alpha-Al2O3, Ge–Ti complex (Ge_Al–Ti_Al) | PBE0 (remark: some electrons of Ge_Al(-3) may be the host's own) | binding energy (Ge_Al′′′ + Ti_Al′ -> (Ge_Al–Ti_Al)′′′′, positive if bound) -0.44 eV
HfZrO4 [Pc], F on O's site next to a vacancy of O, an ordered alloy | HSE06 | binding energy (F_O• + V_O•• -> (F_O–V_O)•••, positive if bound) -0.24 eV | binding energy (F_O• + V_O• -> (F_O–V_O)••, positive if bound) -0.13 eV | binding energy (F_O• + V_O× -> (F_O–V_O)•, positive if bound) 0.05 eV | binding energy (F_O• + V_O′ -> (F_O–V_O)×, positive if bound) 0.22 eV | binding energy (F_O′ + V_O′′ -> (F_O–V_O)′′′, positive if bound) 0.80 eV
low quartz (SiO2), Mg–F complex (Mg_Si–F_i) | HSE06 (remark: Mg_Si–F_i(-3) may not be converged; Mg_Si–F_i can rearrange into a lower defect; F_i can rearrange into a lower defect) | binding energy (EF at the CBM, positive if bound) -1.21 eV
monoclinic HfO2 [P21/c], Ta–N complex (Ta_Hf–N_i) | PBE0 (remark: Ta_Hf–N_i can rearrange into a lower defect; N_i(-3) can rearrange into a lower defect; the host may rearrange around N_i(-3); N_i can rearrange into a lower defect) | binding energy (Ta_Hf× + N_i′′′ -> (Ta_Hf–N_i)′′′, positive if bound) 0.36 eV | binding energy (Ta_Hf′ + N_i′′′ -> (Ta_Hf–N_i)′′′′, positive if bound) -0.12 eV